Fe5GaCd2 in P4/mmm by DFT-PBEsol → net magnetic moment μ 1.4 Bohr magnetons per atom
magnesium cobalt gallium carbide MgCo6GaC2 in Fm-3m by DFT (LDA) → net magnetic moment μ 0.0 Bohr magnetons per atom
intermetallic Ti2RuNi2Ag5 in P4/mmm by DFT-PBEsol → net magnetic moment μ 0.2 Bohr magnetons per atom
hafnium tantalum vanadium oxide HfTa2VO8 in C222, at 9 GPa by DFT (r2SCAN) → net magnetic moment μ 0.2 Bohr magnetons per atom
Fe3Co3Ni2 in Fmmm, on the lattice of Fe3Co3Pd2 by hybrid DFT (HSE06) → net magnetic moment μ 2.2 Bohr magnetons per atom
K2PbMnV2O8 in P-3m1 by N12 → net magnetic moment μ 0.4 Bohr magnetons per atom
U2TlSe6 in Immm, +2.4% biaxial strain in the (001) plane by hybrid DFT (HSE06) (remark: doubtful: the cells may be in different spin or electronic states, so their differences needn't come from the stated change) → net magnetic moment μ 0.4 Bohr magnetons per atom
Sr3TiFe2O9 in P4/mmm, +1.6% uniaxial strain along [110], other dimensions held by hybrid DFT (HSE06) → net magnetic moment μ 0.5 Bohr magnetons per atom